Computed values

compound; symmetry; case; method; remark; result
amorphous InGaZnO4 of low density (4.75 g/cm³); -; "Ga atom (bonded to 5 O; to 4 O without the defect; 3.33 Å from the defect) at interstitial H (charge -1; as a hydroxyl; nearest metals Zn at 2.5 Å, In at 2.9 Å, Ga at 3.3 Å, Ga at 3.4 Å and Zn at 3.6 Å)"; r2SCAN; "not checked against measurements; a learned potential made the glass; it may ionize in a larger cell; metals trap two of the electrons, and in HSE06 such forms are almost never as stable as charge +1; without the cell's charged background, about 0.2 eV higher per unit of positive charge; with the core hole its sign may differ"; "initial-state Ga 1s binding-energy shift (relative to its element's mean in the defect-free film) -0.34 eV; initial-state Ga 1s binding-energy shift (relative to the same atom without the defect) -0.32 eV"
pristine (001) facet of monoclinic-phase WO₃; -; ordered monolayer of the carboxylic acid C7H6O2 (R-COOH → RCOO* + H*, R = phenyl, H* on a surface anion), molecular coverage 3.69 nm⁻², 2 per periodic cell; rev-vdW-DF2; protons moved, so the layer isn't quite the equation's product; "mean number of bonds to the surface 1 per molecule; mean bond length from the molecule's O to the surface's W 2.27 Å"
cleavage of hydrogen from surface-bound CH₃CC, with CH₂CC and H both staying adsorbed, on TaSi₂(101̄2) terminated by silicon; -; -; RPBE//rev-vdW-DF2; not checked against measurements; reaction energy (each species adsorbed separately) 0.77 eV
gaseous BH3(OMe2)⁺; -; doublet, cation of: (dimethyl ether)trihydridoboron; ωB97X-D3(BJ); -; zero-point energy 3.005 eV
non-crystalline In–Ga–Zn oxide with [In]:[Ga]:[Zn] = 2:1:2; -; "Zn atom (bonded to 4 O; 2.76 Å from the defect) at an O vacancy holding two H (charge +2; as one H on metal and a hydroxyl; the missing O was bonded to 3 In and 1 Ga; nearest metals Ga at 1.8 Å, In at 2.3 Å, In at 2.5 Å, In at 2.5 Å and Ga at 3.6 Å)"; r2SCAN; "such values missed their lab check; a learned potential made the glass"; "quadrupole coupling C_Q of ⁶⁷Zn 17.1 MHz; field-gradient asymmetry η 0.77"
Ir(111) surface with a 1/4 ML (2×2) oxygen overlayer in fcc hollow sites; -; N atom (bonded to H and 2 C, and to Ir of the surface) of intact adsorbed HNMe2, areal coverage of 0.98 per square nanometer; r2SCAN+rVV10; -; "bond length N-H 1.02 Å; bond length N-C 1.48 Å; bond length N-Ir (to the surface) 2.20 Å; height above the adsorbate-free surface's top heavy atom 1.1 Å"
baddeleyite-type HfO₂; -; Nb–N complex (Nb_Hf–Nᵢ), charge +2, C1 symmetry, local vibrational mode: the only one; RPBE at r2SCAN's lattice; its lab check passed, but had no case like this; harmonic wavenumber 875 cm-1
pristine C54 TiSi₂(001); -; intact adsorbed SiMe3(NHSiMe3), areal coverage of 0.64 per square nanometer; r2SCAN on r2SCAN+rVV10 geometries; "the thin slab distorts; the surface is metastable, as it has a lower form; a bond of the surface opens"; work function with the adsorbate 3.27 eV
4H-SiC; -; substitutional Ag impurity at the C site (Ag_C), 4H polytype, C(h) site, q = +3, no phonon-carrier scattering, directionally averaged; HSE06 (partly with r2SCAN force constants) + T-matrix and Boltzmann transport; "the same calculation in r2SCAN missed its lab check on dopants that give free carriers; the defect's scattering is probably a little low; rough, as it's largely extrapolated to long waves; from a small supercell, whose images affect the defect strongly"; lattice thermal conductivity at 300 K (1e21 defects/cm³) 32.2 W/(m K)
a-Al₂O₃ (7.2 OH/nm²); -; "reaction C5H15N2OSi* + H* → C5H16N2OSi at a full inhibitor layer of tris(dimethylamino)(methyl)silane (bound by SiMe(NMe2)3 + H* → SiC5H15N2* + C2H7N; 1.8 per nm²), surface cell area 1.11 nm²"; HSE06-D3(BJ)//r2SCAN+rVV10; "r2SCAN+rVV10 missed its lab check on layers' densities and losses; one patch of a glass that a learned potential made; the slab has a lower form"; "activation barrier 0.77 eV; reaction energy (to the adsorbed products) 0.69 eV; reaction energy (to the separated products) 2.04 eV; desorption energy of the gaseous product 1.35 eV"
LuAlB4; Cmmm; r2SCAN structure, axes c < a < b; HSE06 + Boltzmann transport with a constant mean free path; "the same calculation in r2SCAN missed its lab check; so anisotropic that a polycrystal's value can lie far from the mean"; "apparent carrier density from the size of the mean Hall coefficient at 295 K 3.37 ×10²² cm⁻³; Hall mobility at 295 K per nm of mean free path 0.836 cm²/(V s)"
aqueous conversion of [In(C2H3O2)(H2O)5]²⁺ (capped trigonal prismatic, singlet, ligand bound by 2 carboxyl O) to [In(C2H3O2)(H2O)5]²⁺ (octahedral, singlet, ligand bound by 1 carboxyl O); -; ligand, in any protonation state: acetate; ωB97M-V/SMD//B3LYP-D4 with 12 explicit outer waters and a learned potential's vibrations; "not checked against measurements; unsure by about 10 kJ/mol"; standard Gibbs energy change at 25 °C 4.0 kJ/mol
a C dangling bond (backed by three Si, a C adatom over a second-layer C) with added F near the interface of SiO2 on the polar faces of 4H-SiC; -; 0.4 Å into the amorphous SiO2 from interface 1, the Si face, (0001), of 4H-SiC against SiO2; r2SCAN; "one site in one model; shallow levels aren't counted; a lower structure may be missing"; stable charge across the gap of 4H-SiC 0.00 e
reaction CH3C(CH2)CH2* → tmm* + H* on Mo/N-terminated β-Mo2N(001); -; tmm: trimethylenemethane; harmonic transition-state theory on optB88-vdW//rev-vdW-DF2; "the same calculation in rev-vdW-DF2 missed its lab check on barriers; the program warned about an electronic state"; log10 of the backward rate constant in s⁻¹ (300 °C, per site at unit coverages) 5.4
Ru; P63/mmc; -; r2SCAN; not checked against measurements; Ru Frenkel pair formation energy (defects far apart) 11.03 eV
interface-adjacent H interstitial at the coherent Al₀.₂₅Ga₀.₇₅N/GaN(0001) heterointerface; -; 5.0 Å into the Al0.25Ga0.75N from interface 1, the Ga face, (0001), of GaN against Al0.25Ga0.75N, bonded to 1 N at charge +1, bonded to 1 Al + 2 Ga at charge -1; r2SCAN; "one site in one model; one charge is only metastable; the same calculation in HSE06 missed its lab check"; transition level above valence band of GaN (+1/0) 2.86 eV
outward hopping of H at the Si termination of CoSi₂(111); -; H areal density 2.0 × 10¹⁴ cm⁻², depth 2.58–5.16 Å → 0–2.58 Å, lowest-energy subsurface site in each range, w/o tunneling; r2SCAN+rVV10 + harmonic transition-state theory on rescaled rev-vdW-DF2 geometries and vibrations; "not checked against measurements; the thin clean slab is slightly more stable with its upper planes slid"; "log10 of the rate constant in s⁻¹ (200 °C) 11.6; log10 of the rate constant in s⁻¹ (300 °C) 11.9; log10 of the rate constant in s⁻¹ (400 °C) 12.2"
metal-ferroelectric-metal stack of (001)-oriented P4mm PbTiO₃ and Rh(001) electrodes at zero bias; -; 17 cation planes thick, ending in PbO, fcc Rh strained to fit the film, abrupt single-domain model, planes counted from the interface that the polarization points away from; r2SCAN+rVV10; not checked against measurements; "mean cation Bader charge in cation plane 7 1.43 e; mean cation Bader charge in cation plane 8 2.29 e; mean cation Bader charge in cation plane 9 1.43 e; mean cation Bader charge in cation plane 10 2.29 e; mean cation Bader charge in cation plane 11 1.43 e; mean cation Bader charge in cation plane 12 2.29 e"
the gas-phase dissociation RuO(OH)2⁺ → RuO(OH)⁺ + OH; -; -; ωB97M-V//ωB97X-D3(BJ); not checked against measurements; dissociation energy at 0 K 2.35 eV
gaseous AlBr3(py); -; py: pyridine; PBE0-D3(BJ); -; "Al-Br distance (centre to ligand) 2.277 Å; Al-N distance (centre to ligand) 1.984 Å; intrinsic atomic orbital charge on the central Al 0.79 e; Bader charge on the central Al 2.38 e"
Cl-terminated Si₀.₅Ge₀.₅(100)-(2×1) (one Cl per dimer atom); -; recoil ejection of SiCl from the surface, kick along the outward normal to the group SiCl as a whole, which has 1 Si-Si and 2 Si-Ge bonds to the surface and whose Si lies 2.05 Å below the highest atom, 1.22 nm² cell at 0 K, one trajectory after a recoil of 7.958 eV; r2SCAN molecular dynamics; -; "gain in potential energy (at 125.78 fs) 6.05 eV; gain in potential energy (at 156.07 fs) 6.19 eV; gain in potential energy (at 190.86 fs) 6.56 eV"
one Ru atom on free-standing pristine monolayer GaS; -; at its deepest site; r2SCAN+rVV10; -; "distance from the sheet's mid-plane 0.00 Å; Bader charge of Ru -0.54 e; Hirshfeld moment of Ru 0.00 μB; net spin moment 0 μB; shortest Ru-Ga distance 2.46 Å; shortest Ru-S distance 2.53 Å"
near-interface N dangling bond with three Ga back bonds for Si₃N₄ on polar-oriented Al₀.₂₅Ga₀.₇₅N; -; interface 2: N-face Al₀.₂₅Ga₀.₇₅N(0001̄)/Si₃N₄, depth into Al₀.₂₅Ga₀.₇₅N: 1.0 Å, Fermi level: Al₀.₂₅Ga₀.₇₅N VBM, reference: H₂ molecule; HISS; "one site in one model; not checked against measurements"; "formation energy from the H-passivated site (charge 0) 2.56 eV; formation energy from the H-passivated site (charge -1) 4.57 eV"
single Rh adatom on the Rh_0.75Co_0.25 surface alloy on Rh(111) (alloyed in the top layer only); -; -; PBEsol; the added element's arrangement is assumed; "distance to the nearest Rh atom (at the easiest hop's saddle) 2.38 Å; height above the clean surface's outermost atom (at the easiest hop's saddle) 1.87 Å; Bader charge (at the easiest hop's saddle) -0.02 e; magnitude of its Hirshfeld spin moment (at the easiest hop's saddle) 0.62 μB"
fluorinated (111) facet of bixbyite-phase In₂O₃ with 3.4 bridge-bonded F per nm²; -; etch step *InF2 + HF(g) → *InF2-F + H (on 1 O) (HF splitting its H-F bond), cell area 1.78 nm²; rev-vdW-DF2//r2SCAN+rVV10; not checked against measurements; "adsorption energy before reaction (negative if bound) -0.94 eV; reaction energy (from the separated reactants to the product) -0.86 eV"
gaseous RuF2(CO)2; -; name: dicarbonyldifluororuthenium; CCSD(T)//ωB97X-D3(BJ); "not checked against measurements; a ground state's spin is unsure"; "vertical ionization energy 10.19 eV; adiabatic ionization energy 9.10 eV; vertical electron affinity 1.83 eV; adiabatic electron affinity 3.39 eV"
OH-covered Cu₂O(100) (5.6 bridging OH per nm²), a model for native Cu oxide; -; "reaction C6H6N* + H2O → aniline + OH* at a full inhibitor layer of aniline (bound by aniline + OH* → C6H6N* + H2O; 4.2 per nm²), 1.43 nm² supercell, gas pressure 10 Pa"; transition-state theory on optB88-vdW//r2SCAN+rVV10; "r2SCAN+rVV10 missed its lab check on layers' densities and losses; a higher saddle may lie on the way; an unconfirmed saddle; the top comes before the co-reactant splits; with estimated vibrations"; "log10 of the net rate per site in s⁻¹, ignoring competing reactions (150 °C) -8.4; log10 of the net rate per site in s⁻¹, ignoring competing reactions (250 °C) -6.2; log10 of the net rate per site in s⁻¹, ignoring competing reactions (350 °C) -4.9; log10 of the net rate per site in s⁻¹, ignoring competing reactions (450 °C) -4.0"
amorphous SiO2 with 4.1 OH per nm²; -; "bis(ethylcyclopentadienyl)ruthenium adsorbed on a full inhibitor layer of acetic acid (bound by AcOH + OH* → C2H3O2* + H2O; 3.4 per nm²), 1.45 nm² cell, gas at 10 Pa"; transition-state theory on optB88-vdW//r2SCAN+rVV10; "not checked against measurements; one patch of a glass that a learned potential made; the slab has a lower form; with estimated vibrations"; log10 of the equilibrium fractional coverage by the intact molecule, ignoring reactions (250 °C) -4.2
Al-terminated Al₃Ti(110) slab with one O atom substituted for Al in its uppermost atomic plane; -; relaxed O position: off-site; rev-vdW-DF2; this method missed its lab check on pure metals; "substitution energy (O taken from gaseous H2O minus H2, Al returned to solid Al) -0.50 eV; segregation energy (from the like site 5.4 Å deep, negative if this site is favored) -1.86 eV"
freestanding Hf₀.₅Zr₀.₅O₂ membrane with (101) faces and 8 cation layers, derived from the polar oIII polymorph (Pca2_1); -; polar axis c, Hf and Zr in alternate planes, at -3% biaxial strain, bare, faces named by its polarization as cut; r2SCAN+rVV10; "not checked against measurements; the film left that phase as it relaxed, and what it became depends on the search"; "excess stress per face along the cell's 4.89 Å edge (positive if tensile) 0.37 N/m; excess stress per face perpendicular to the cell's 4.89 Å edge (positive if tensile) 15.31 N/m; magnitude of the shear excess stress per face along the cell's 4.89 Å edge 0.14 N/m"
freestanding ZrO₂ membrane with (010) faces and 6 cation layers, derived from the polar oIII polymorph (Pca2_1); -; bulk P along [001], NH₃ surface density of 2 per 27 Å² on each of the two faces; PBEsol on r2SCAN+rVV10 geometries; not checked against measurements; "surface energy (mean of both faces, relative to the crystal and free NH3 at 0 K) 0.58 J/m2; energy relative to the bulk monoclinic (P21/c) phase and free NH3 at 0 K 213.3 meV per cation; energy of the crystal that it was cut from relative to the bulk monoclinic (P21/c) phase 52.3 meV per cation; energy change from the bare film (per NH3 taken up, negative if favorable) -0.947 eV"
anatase TiO2 with 2 Er for Ti and 1 O vacancy in 12 formula units; -; lowest arrangement found, stress-free, space group P1, the ideal anatase cell's axes a ≤ b; PBEsol; not checked against measurements; "lattice constant a 3.782 Å; lattice constant b 3.882 Å; lattice constant c 9.989 Å; volume per formula unit 36.65 Å³; largest deviation of a cell angle from 90° 0.5 degrees"